First-principles data

At the PBE0-D3(BJ)//ωB97X-D3(BJ) level, the gas-phase dissociative ionization e⁻ + S(NMe2)2 → S(NMe2)⁺ + NMe2 + 2 e⁻ (remark: not checked against measurements) shows a minimum energy thermochemically required for the reaction at 0 K of 9.80 eV.